Computed values

compound, symmetry, case, method, result
Fe2Si, "P-3m1, trigonal", shear strain of +2.25% between the [0001] and [11-20] directions, DFT-PBEsol, DOS near E_F (about ±0.2 eV) 0.578 states/eV per atom; spin polarisation in the vicinity of the Fermi level 52.99 %; highest spin moment of any atom 2.549 μ_B; E(ε) − E(0) 2.050 meV/atom; shearing stress (τ) 2.773 GPa
ε1-Cu3Ge, "Pmmn, orthorhombic", under uniaxial strain of -0.5% in the [001] direction, DFT-r2SCAN, DOS near E_F (about ±0.2 eV) 0.261 states/eV per atom; E(ε) − E(0) 0.071 meV/atom; stress along the uniaxial loading direction (positive for tension) -0.531 GPa
Pd8CuCo, "Cmmm, orthorhombic", under 6 GPa pressure, DFT-PBEsol, DOS near E_F (about ±0.2 eV) 1.506 states/eV per atom; spin polarisation in the vicinity of the Fermi level -37.45 %; highest spin moment of any atom 2.102 μ_B
Si3C, "P6_3mc, hexagonal", -, HISS, DOS near E_F (about ±0.2 eV) 0.050 states/eV per atom
Zr5Mo, Cmmm, -, DFT-r2SCAN, DOS near E_F (about ±0.2 eV) 1.102 states/eV per atom
Ga3NAs2, "P3m1, trigonal", under biaxial strain of +1.2% in the (10-10) plane, rSCAN, DOS near E_F (about ±0.2 eV) 0.083 states/eV per atom
Mn3LiS4F2, "P-3m1, trigonal", under uniaxial strain of +2% in the [11-20] direction, DFT-HSE06, DOS near E_F (about ±0.2 eV) 0.130 states/eV per atom; spin polarisation in the vicinity of the Fermi level 100 %; highest spin moment of any atom 4.265 μ_B
Ir3TaTi4, "I4/mmm, tetragonal", -, LAK, DOS near E_F (about ±0.2 eV) 0.405 states/eV per atom
IrTa, "P4/mmm, tetragonal", "+1.5% strain along [100], no Poisson relaxation", LAK, DOS near E_F (about ±0.2 eV) 0.728 states/eV per atom; mean magnitude of the group velocity on the Fermi surface 6.183 10⁵ m/s; E(ε) − E(0) 4.928 meV/atom; stress along the uniaxial loading direction (positive for tension) 6.274 GPa
ZrHfO, "P3m1, trigonal", shear strain of +1.2% between the [0001] and [1-100] directions, r2SCAN+D3(BJ), DOS near E_F (about ±0.2 eV) 0.244 states/eV per atom; mean magnitude of the group velocity on the Fermi surface 6.237 10⁵ m/s; unscreened plasma energy averaged over polarisation directions 4.250 eV; (ρλ)_avg over directions 18.65 10⁻¹⁶ Ω m²; E(ε) − E(0) 0.808 meV/atom; shearing stress (τ) 1.381 GPa
NiAuBi3, P21/m, +2.25% shear strain between [010] and [001], HISS, DOS near E_F (about ±0.2 eV) 0.348 states/eV per atom; E(ε) − E(0) 0.367 meV/atom; shearing stress (τ) 0.235 GPa
CuAg2AsTe4, "I-4, tetragonal", -, DFT (LDA), DOS near E_F (about ±0.2 eV) 0.331 states/eV per atom